Computed values

1. AuBaF (P2₁/m): GGA-PBE net moment 0.0 μB/atom